DFT results

According to r²SCAN-D4//ωB97X-D3(BJ), the gas-phase dissociative ionization e⁻ + SiF2(NHtBu) → SiF(NHtBu)⁺ + F + 2 e⁻ (remark: not checked against measurements) has a thermochemical threshold at 0 K of 13.16 eV.
According to r²SCAN-D4//ωB97X-D3(BJ), the gas-phase ion-pair formation e⁻ + SnO(OH) → SnO⁺ + OH⁻ + e⁻ (remark: not checked against measurements) has a thermochemical threshold at 0 K of 9.98 eV.
At the r²SCAN-D4//ωB97X-D3(BJ) level, the gas-phase ion-pair formation e⁻ + SnCl3(OEt) → SnCl2(OEt)⁺ + Cl⁻ + e⁻ (remark: not checked against measurements) shows a thermochemical threshold at 0 K of 8.19 eV.
At the B2GP-PLYP-D3(BJ)//ωB97X-D3(BJ) level, the reaction MgH2(g) + e⁻ → MgH⁺(g) + H⁻(g) + e⁻ (remark: not checked against measurements) shows a thermochemical threshold at 0 K of 9.33 eV.
At the CCSD(T)//ωB97X-D3(BJ) level, the gas-phase dissociative electron attachment e⁻ + Mg(NMe2)(OH) → Mg(NMe2) + OH⁻ (remark: not checked against measurements) shows a thermochemical threshold at 0 K of 2.97 eV.
At the B2GP-PLYP-D3(BJ)//ωB97X-D3(BJ) level, the gas-phase dissociative ionization e⁻ + n-C3F7OCH3 → n-C3F7⁺ + OCH3 + 2 e⁻ (parent molecule: heptafluoropropyl methyl ether) (remark: this method's mean absolute error is over its lab check's limit) shows a thermochemical threshold at 0 K of 13.37 eV.
According to r²SCAN-D4//ωB97X-D3(BJ), the gas-phase dissociative ionization e⁻ + AlMe(OH) → AlMe⁺ + OH + 2 e⁻ (remark: not checked against measurements) has a thermochemical threshold at 0 K of 11.74 eV.
At the r²SCAN-D4//ωB97X-D3(BJ) level, gas-phase dissociative attachment (e + MoO2(OH)2 → OH⁻ + MoO2(OH)) (remark: not checked against measurements) shows a thermochemical threshold at 0 K of 3.07 eV.
According to r²SCAN-D4//ωB97X-D3(BJ), the gas-phase dissociative ionization e⁻ + Ti(MeCp)Br3 → Ti(MeCp)Br2 + Br⁺ + 2 e⁻ (remark: not checked against measurements) has a thermochemical threshold at 0 K of 15.06 eV.
At the B2GP-PLYP-D3(BJ)//ωB97X-D3(BJ) level, the gas-phase ion-pair formation e⁻ + BCl(OtBu) → BCl⁻ + OtBu⁺ (rearranged) + e⁻ (remark: not checked against measurements) shows a thermochemical threshold at 0 K of 10.24 eV.
According to r²SCAN-D4//ωB97X-D3(BJ), the electron-impact fragmentation of FeBr(CO)3 gas into the anion FeBr(CO)2⁻ and the cation CO⁺ (remark: not checked against measurements; the double hybrid and the other functionals disagree; a ground state's spin is unsure) has a thermochemical threshold at 0 K of 12.59 eV.
According to ωB97M-V//ωB97X-D3(BJ), the reaction TaH2F2(g) + e⁻ → TaH2F⁺(g) + F⁻(g) + e⁻ (remark: not checked against measurements) has a thermochemical threshold at 0 K of 11.23 eV.
According to CCSD(T)//ωB97X-D3(BJ), the gas-phase dissociative ionization e⁻ + AlMe3(CO) → AlMe2(CO)⁺ + CH3 + 2 e⁻ (remark: not checked against measurements) has a thermochemical threshold at 0 K of 9.28 eV.
At the r²SCAN-D4//ωB97X-D3(BJ) level, dissociative electron attachment to gas-phase GeCl(NH2)3 yielding Cl⁻ and Ge(NH2)3 (remark: not checked against measurements) shows a thermochemical threshold at 0 K of 0.57 eV.
At the r²SCAN-D4//ωB97X-D3(BJ) level, the gas-phase dissociative ionization e⁻ + MoCpCl(CO)3 → MoCl(CO)3 + Cp⁺ + 2 e⁻ (remark: not checked against measurements) shows a thermochemical threshold at 0 K of 11.32 eV.
According to ωB97M-V//ωB97X-D3(BJ), the gas-phase dissociative electron attachment e⁻ + SnH2Me2 → SnH2Me⁻ + CH3 (remark: not checked against measurements) has a thermochemical threshold at 0 K of 1.25 eV.
According to r²SCAN-D4//ωB97X-D3(BJ), dissociative electron attachment to gas-phase RuOF2 yielding O⁻ and RuF2 (remark: not checked against measurements) has a thermochemical threshold at 0 K of 2.97 eV.
At the r²SCAN-D4//ωB97X-D3(BJ) level, dissociative electron capture by gaseous AlCl2(NCO) to give AlCl(NCO)⁻ and atomic chlorine (remark: not checked against measurements) shows a thermochemical threshold at 0 K of 2.82 eV.
According to ωB97M-V//ωB97X-D3(BJ), the gas-phase dissociative ionization e⁻ + GeH3(SMe) → GeH3⁺ + SMe + 2 e⁻ (remark: not checked against measurements) has a thermochemical threshold at 0 K of 11.01 eV.
According to ωB97M-V//ωB97X-D3(BJ), the gas-phase dissociative ionization e⁻ + SiH3(OSiMe3) → SiH3 + OSiMe3⁺ (rearranged) + 2 e⁻ (remark: not checked against measurements) has a thermochemical threshold at 0 K of 11.45 eV.
According to ωB97M-V//ωB97X-D3(BJ), fragmentation of a free Ga(CF3) molecule into Ga⁺ + CF3⁻ by inelastic electron scattering (remark: not checked against measurements) has a thermochemical threshold at 0 K of 6.92 eV.
According to PBE0-D3(BJ)//ωB97X-D3(BJ), e + MoO2I2 → I + MoO2I+ + 2e (dissociative ionization, gas phase) (remark: not checked against measurements) has a thermochemical threshold at 0 K of 11.90 eV.
At the r²SCAN-D4//ωB97X-D3(BJ) level, the gas-phase dissociative ionization e⁻ + Ti(NH2)3(NMe2) → Ti(NH2)3 + NMe2⁺ + 2 e⁻ (remark: not checked against measurements; a ground state's spin is unsure; the ion is taken intact, though it has a lower isomer) shows a thermochemical threshold at 0 K of 11.80 eV.
At the B2GP-PLYP-D3(BJ)//ωB97X-D3(BJ) level, the gas-phase dissociative electron attachment e⁻ + AlEtCl → AlCl⁻ + C2H5 (remark: not checked against measurements) shows a thermochemical threshold at 0 K of 1.13 eV.
According to B2GP-PLYP-D3(BJ)//ωB97X-D3(BJ), the gas-phase dissociative ionization e⁻ + AlH2Me → AlH2⁺ + CH3 + 2 e⁻ (remark: not checked against measurements) has a thermochemical threshold at 0 K of 10.49 eV.
According to ωB97M-V//ωB97X-D3(BJ), dissociative electron attachment to gas-phase C2H5F yielding F⁻ and C2H5 (parent molecule: fluoroethane) (remark: not checked against measurements) has a thermochemical threshold at 0 K of 1.49 eV.
At the PBE0-D3(BJ)//ωB97X-D3(BJ) level, the gas-phase ion-pair formation e⁻ + SbH2Me → SbHMe⁺ + H⁻ + e⁻ (remark: not checked against measurements) shows a thermochemical threshold at 0 K of 10.19 eV.
According to B2GP-PLYP-D3(BJ)//ωB97X-D3(BJ), the electron-induced ionization and fragmentation of an isolated Si(NSi2H6) molecule into atomic silicon and a rearranged NSi2H6⁺ ion (2 outgoing electrons) (remark: not checked against measurements) has a thermochemical threshold at 0 K of 10.27 eV.
According to r²SCAN-D4//ωB97X-D3(BJ), the gas-phase dissociative ionization e⁻ + AlF(OH)2 → Al(OH)2 + F⁺ + 2 e⁻ (remark: not checked against measurements) has a thermochemical threshold at 0 K of 24.11 eV.
According to ωB97M-V//ωB97X-D3(BJ), the gas-phase dissociative electron attachment e⁻ + GeMe3(SiH3) → GeMe3 + SiH3⁻ (remark: not checked against measurements) has a thermochemical threshold at 0 K of 1.71 eV.
At the CCSD(T)//ωB97X-D3(BJ) level, the gas-phase dissociative electron attachment e⁻ + AlMe2Br → AlMe2 + Br⁻ (remark: not checked against measurements) shows a thermochemical threshold at 0 K of 1.31 eV.
According to B2GP-PLYP-D3(BJ)//ωB97X-D3(BJ), the gas-phase ion-pair formation e⁻ + OsOF2 → OsF2⁺ + O⁻ + e⁻ (remark: not checked against measurements) has a thermochemical threshold at 0 K of 14.39 eV.